Calculated properties

formula & case & method & remark & result \\
\hline
gas-phase dissociation PMe2(NHtBu) → PMe2 + NHtBu & - & ωB97M-V//ωB97X-D3(BJ) & not checked against measurements & ΔE_diss(0 K) 3.29 eV \\
underdense amorphous InGaZnO4 of density 5.24 g/cm³ & Ga atom (bonded to 4 O; 3.07 Å from the defect) at an O vacancy (charge +2; the missing O was bonded to 2 Ga and 1 Zn; nearest metals Zn at 2.8 Å, Ga at 3.0 Å, Ga at 3.1 Å, Ga at 3.1 Å and Zn at 3.1 Å) & r2SCAN meta-GGA & such values missed their lab check; a learned potential made the glass; includes a lasting rearrangement of the glass & nuclear quadrupole coupling constant C_Q of ⁷¹Ga 22.4 MHz; EFG asymmetry parameter η 0.38 \\
amorphous In-Ga-Zn oxide (In:Ga:Zn = 1:1:2) & H atom (neighbours Zn at 1.67 Å (which has 4 O), In at 1.90 Å (5 O); nearest O at 2.37 and 2.50 Å) at interstitial H (charge -1; as H on metal; nearest metals Zn at 1.7 Å, In at 1.9 Å, Zn at 2.3 Å, Zn at 2.9 Å and Ga at 3.1 Å) & LAK on r2SCAN geometries & such values missed their lab check, which had only other elements; a learned potential made the glass; usually not the lowest form at this charge; includes a lasting rearrangement of the glass & ²H quadrupole coupling constant C_Q 0.081 MHz; EFG asymmetry parameter η 0.12 \\
the gas-phase dissociative ionization e⁻ + CClBr3 → CClBr2⁺ + Br + 2 e⁻ & - & CCSD(T)//ωB97X-D3(BJ) & - & Eth (thermochemical, 0 K) 10.16 eV \\
vacancy-compensated Ca-doped Pca2₁ ZrO2, Ca on 3.12% of cation sites and vacancies on 1.56% of O sites & (111) film at +3% biaxial strain, one quasi-random Zr31CaO63 cell & DFT-LDA & not checked against measurements & theoretical bandgap energy (counting any defect levels) 3.56 eV \\
adsorbed cyclo-CH2CH2CH2CH2CHCH on the (111) surface of iridium & - & rev-vdW-DF2 & - & d(C_ads–Ir_surf), shortest 2.12 Å; d(H_ads–Ir_surf), shortest 1.84 Å; max. C-C bond length (adsorbate) 1.54 Å; C–H bond distance in the adsorbate 1.21 Å \\
bare tetragonal SrTiO3(001), SrO-ended & etch step SF4(g) → F (on 2 Sr) + F (on 3 Sr and 1 Ti) + SF2 (on 2 O and 2 Sr) (SF4 breaking its S-F bond), 1.21 nm² cell & rev-vdW-DF2//r2SCAN+rVV10 & not checked against measurements & reaction energy relative to the separated reactants -4.64 eV \\
HF attack on the germanium model cluster GeH2(OH)-GeH3 with Ge–Ge bond rupture in aqueous solution & 3 further explicit waters, etchant at 1 mol/L, associative path & PBE0-D3(BJ)/SMD//B3LYP-D4 & this method missed its lab check; no saddle was found, so a constrained structure stands in for it; in ωB97M-V/SMD it lies below a neighboring minimum, so is no barrier from that side & ΔG_TS2 (Ge-Ge breaking, T = 25 °C, relative to the free reactants) 139.1 kJ mol⁻¹ \\
gaseous Si(SiH3)F2 & name: difluoro(silyl)silicon & ωB97M-V without VV10//ωB97X-D3(BJ) & not checked against measurements & α_iso (static, electronic) 9.07 Å³ \\
aqueous cleavage of the Si-Si bond of SiH-Si at a corner of a ten-atom cage cut from silicon and capped with H, as on a (111) face (a cluster model of silicon) by F⁻ & 3 further explicit waters, etchant at 1 mol/L, associative path & LC-ωPBE-D3(BJ)/SMD//B3LYP-D4 & this method missed its lab check; no saddle was found, so a constrained structure stands in for it & ΔG_TS2 (Si-Si breaking, T = 25 °C, relative to the free reactants) 131.4 kJ mol⁻¹; Gibbs energy of the third activated complex (Si-O bond forming) minus the summed Gibbs energies of the individual reactants at 25 °C 132.9 kJ mol⁻¹ \\
elemental silicon & Al_{Si}-Te_{Si}, charge +1, atom: Al with 3 Si at 2.39 to 2.40 Å and 1 Te at 2.69 Å, part of the defect & PBEsol ΔSCF on r2SCAN geometries & such values missed their lab check, which had only other elements; one k-point can split like atoms by about 0.3 eV & Al 2p core-level binding energy shift relative to substitutional Al on the Si site in charge state -1 1.23 eV \\
amorphous multicomponent oxide with In, Ga and Zn cations in a mole ratio of 1:4:1 & In atom (bonded to 6 O at 2.10 to 2.34 Å), defect-free, quenched sample 1 & r2SCAN with semicore states & such values missed their lab check, which had only other elements; a learned potential made the glass & C_Q (e²qQ/h) of ¹¹⁵In -215 MHz \\